DFT results

According to r²SCAN, substitutional P on the Si site at the C-core 90° Shockley partial in silicon carbide (F-43m, cubic) (Burgers vector 1/6⟨112⟩, line along ⟨110⟩, glide plane (111), core structure: glide set, with the double-period reconstruction, one defect per 12.3 Å of line) (remark: this method missed its lab check in Si) has a dislocation binding energy of the defect with charge +1, positive if attractive of 0.29 eV.
At the HSE06 on r2SCAN geometries level, magnesium interstitial at an a-type edge dislocation threading along [0001] in gallium nitride (P6$_3$mc, hexagonal) (Burgers vector 1/3⟨11-20⟩, line along [0001], glide plane (1-100), core structure: 8 ring, one defect per 10.4 Å of line) (remark: the same calculation in r2SCAN missed its lab check in Si; the clean core has a lower form, which was corrected for; the core shifts or is rebuilt, so it depends on the defects' spacing) shows an E$_b$ to the dislocation (E$_b$ > 0 attractive), E$_F$ − E$_{VBM}$ = 2.84 eV of 7.31 eV.
At the HSE06 on r2SCAN geometries level, W interstitial at the 90° Shockley partial dislocation in silicon (Fd-3m, cubic) (Burgers vector 1/6⟨112⟩, line along ⟨110⟩, glide plane (111), core structure: glide set, with the single-period reconstruction, one defect per 15.4 Å of line) (remark: the same calculation in r2SCAN missed its lab check) shows an E$_b$ to the dislocation (E$_b$ > 0 attractive), E$_F$ − E$_{VBM}$ = 0.1 eV of 0.81 eV and an E$_b$ to the dislocation (E$_b$ > 0 attractive), E$_F$ − E$_{VBM}$ = 0.98 eV of 0.87 eV.
At the HSE06 on r2SCAN geometries level, As substituting for In at the In core of a 90° Shockley partial in indium phosphide (F-43m, cubic) (Burgers vector 1/6⟨112⟩, line along ⟨110⟩, glide plane (111), core structure: glide set, with the double-period reconstruction, one defect per 16.7 Å of line) (remark: the same calculation in r2SCAN missed its lab check in Si) shows a dislocation binding energy of the defect with charge 0, positive if attractive of 1.31 eV.
According to r²SCAN, substitutional Ti on the Ga site at the As-core 90° Shockley partial in gallium arsenide (F-43m, cubic) (Burgers vector 1/6⟨112⟩, line along ⟨110⟩, glide plane (111), core structure: glide set, with the double-period reconstruction, one defect per 16.0 Å of line) (remark: this method missed its lab check in Si; includes the potential of a charged line, which depends on the cell) has an E$_b$ to the dislocation (E$_b$ > 0 attractive), E$_F$ at midgap, q$_{core}$ = -1, q$_{bulk}$ = 0 of 1.04 eV and a dislocation binding energy of the defect with charge -1, positive if attractive of 1.55 eV.